* Na3Ir4Ge4 [I-43m]: DFT-r2SCAN formation energy per atom -0.37 eV per atom
* Y3Sn2Ge3 (yttrium tin germanide) [Cmcm, orthorhombic], wavelength: 633, thickness: 10: r²SCAN+rVV10, for the best-conducting or the mean polarisation Epl of the lowest plasmon mode (best-conducting or average polarization) 14.89 eV
* La2NICl2 [Ima2, orthorhombic]: DFT-r2SCAN magnetization M 0.00 μ_B/atom
* CdI (cadmium iodide) [P-3m1, trigonal]: DFT-r2SCAN conduction-band density of states effective mass 0.23 m_e, electron effective mass in the lightest direction 0.20 m_e, largest principal value of the conduction-band effective mass tensor 0.26 m_e, energy of the next band above the CBM at the same k-point, relative to the CBM 2.03 eV, DOS effective mass md* for holes 1.96 m_e, smallest principal effective mass of holes 0.25 m_e